First-principles data

Compound	Symmetry	Case	Theory	Calculated energy band gap [eV]
Ir3Ga2Al	P4/mmm	+0.75% biaxial strain in the (001) plane	SCAN	0.0
Sr3SSe2	P-3m1, No. 164	external pressure of 2 GPa	PBEsol+D3(BJ)	1.9
AlGa3P2Sb2	Cmm2, No. 35	uniaxial strain ε = +4.5% along [001]	B3LYP	0.9
Cu2SnAl3	Fmm2, No. 42	-	DFT (PBEsol)	0.0
Ge3SeS5	R3, No. 146	-	HISS	1.5
Sn2ZrHfO8	C2, No. 5	-	AK13	4.3
V2WS6	R-3, No. 148	-	HSEsol	0.0
HfTaGa	Ima2	-	HSE06 hybrid DFT	0.0